First-principles data

cubic antiperovskite Na$_{3}$OCl; HSE06 with spin-orbit coupling; valley splitting of the valence edge in HSE06: 0.000 meV; excess of the least direct gap over the band gap with spin-orbit coupling in HSE06: 0.00 eV